{"compound": "BeMgCd₄Se₅Te", "space_group": "Cm, #8", "method": "PBEsol", "conduction-band effective mass [m₀]": 0.11}
{"compound": "SnBeLi₂Se₄", "space_group": "I4̄, #82", "method": "r²SCAN+D3(BJ)", "computed band gap [eV]": 2.32}